Computed values

Formula, Space group, Case, Method, Result
ordered ZnS₀.₂₅Se₀.₇₅, P3m1, "(11-20) facet, 3.9 Å thin film", HISS, valence band maximum below the vacuum level 7.07 eV
HfAgKF₆, P312, "neutral helium interstitial (Heᵢ), 27-atom cell, μi = μi(pure element)", PET-OMat-S+D3(BJ) (machine-learned potential), formation energy 0.05 eV
ordered Sn₀.₇₅Si₀.₂₅O₂, Immm, -, r²SCAN, cell parameter a 6.151 Å; b lattice parameter 6.546 Å; c-axis length 6.565 Å; density ρ 6.436 g cm⁻³; mean NN distance 1.901 Å; mean Sn–neighbor distance (6 nearest neighbors) 2.055 Å
In₃Te₄, R-3m, -, r2SCAN+rVV10, density of states within about 0.4 eV of the Fermi energy 0.205 states/eV per atom